First-principles data

Compound	Symmetry	System	Theory	Remark	Energy difference ΔE with respect to the P3̄m1 arrangement having 33% dissimilar-atom pairs [meV/atom]
strontium magnesium telluride (Sr₂MgTe₃)	P3̄m1	P3m1 ordering, 33% unlike pairs	WC	doubtful: it includes the strain energy of another functional's geometry	-0.006
Pb₃S₂Te	P3̄m1	P3m1 ordering, 33% unlike pairs	DFT (r2SCAN)	-	0.052
Ba₃OS₂	P3̄m1	P3̄m1 ordering, 17% unlike pairs	DFT (LDA)	doubtful: it includes the strain energy of another functional's geometry	-0.741